Computed values

Task: estimate the r2SCAN result for orthorhombic Al1 N1 Sc4 Sn1 [Cmcm].
Answer: imaginary part of the interband dielectric function at 3 eV 13 and imaginary part of the interband dielectric function at 5 eV 9.3

Task: estimate the r2SCAN result for tetragonal Ge1 Rh4 Zn3 [P4/mmm].
Answer: imaginary part of the interband dielectric function at 0.5 eV 16, imaginary part of the interband dielectric function at 0.75 eV 15, imaginary part of the interband dielectric function at 1 eV 17, imaginary part of the interband dielectric function at 1.25 eV 16, imaginary part of the interband dielectric function at 1.5 eV 17 and imaginary part of the interband dielectric function at 2 eV 17

Task: estimate the r²SCAN+rVV10 result for LaBi2Cu2O4S2 [I4/mmm].
Answer: imaginary part of the interband dielectric function at 3 eV 2.7 and imaginary part of the interband dielectric function at 5 eV 6.3

Task: estimate the r2SCAN result for tetragonal Fe1 Ni1 Pt2 [P4/mmm].
Answer: imaginary part of the interband dielectric function at 0.5 eV 16, imaginary part of the interband dielectric function at 0.75 eV 29, imaginary part of the interband dielectric function at 1 eV 27, imaginary part of the interband dielectric function at 1.25 eV 38, imaginary part of the interband dielectric function at 1.5 eV 37 and imaginary part of the interband dielectric function at 2 eV 32

Task: estimate the r2SCAN result for tetragonal As1 La1 Rh1 [I41md].
Answer: imaginary part of the interband dielectric function at 3 eV 10 and imaginary part of the interband dielectric function at 5 eV 8.8

Task: estimate the r2SCAN result for tetragonal Ni1 Pd1 Pt1 Sn1 [P4/nmm].
Answer: imaginary part of the interband dielectric function at 0.5 eV 60, imaginary part of the interband dielectric function at 0.75 eV 39, imaginary part of the interband dielectric function at 1 eV 35, imaginary part of the interband dielectric function at 1.25 eV 24, imaginary part of the interband dielectric function at 1.5 eV 20 and imaginary part of the interband dielectric function at 2 eV 16

Q: What does r2SCAN give for rhombohedral Pd3 Si1 Zn3 [R-3m]?
A: The imaginary part of the interband dielectric function at 3 eV is 5.4 and the imaginary part of the interband dielectric function at 5 eV is 6.2.

Task: estimate the r2SCAN result for orthorhombic Cu1 Pd5 Zn2 [Pbam].
Answer: imaginary part of the interband dielectric function at 3 eV 11 and imaginary part of the interband dielectric function at 5 eV 5.5

Task: estimate the r2SCAN result for monoclinic Al1 Pd6 Pt2 [C2/m].
Answer: imaginary part of the interband dielectric function at 0.5 eV 118, imaginary part of the interband dielectric function at 0.75 eV 62, imaginary part of the interband dielectric function at 1 eV 43, imaginary part of the interband dielectric function at 1.25 eV 33, imaginary part of the interband dielectric function at 1.5 eV 27 and imaginary part of the interband dielectric function at 2 eV 18

Q: What does r2SCAN give for hexagonal Al7 Rh5 Sc6 [P63/mcm]?
A: The imaginary part of the interband dielectric function at 3 eV is 13 and the imaginary part of the interband dielectric function at 5 eV is 8.0.

Task: estimate the r2SCAN result for tetragonal La1 Pd2 Sn2 [I4/mmm].
Answer: imaginary part of the interband dielectric function at 0.5 eV 32, imaginary part of the interband dielectric function at 0.75 eV 27, imaginary part of the interband dielectric function at 1 eV 17, imaginary part of the interband dielectric function at 1.25 eV 12, imaginary part of the interband dielectric function at 1.5 eV 13 and imaginary part of the interband dielectric function at 2 eV 11

Q: What does r2SCAN give for RhPd6Pt [P4/mmm]?
A: The imaginary part of the interband dielectric function at 0.5 eV is 133, the imaginary part of the interband dielectric function at 0.75 eV is 63, the imaginary part of the interband dielectric function at 1 eV is 45, the imaginary part of the interband dielectric function at 1.25 eV is 38, the imaginary part of the interband dielectric function at 1.5 eV is 31 and the imaginary part of the interband dielectric function at 2 eV is 21.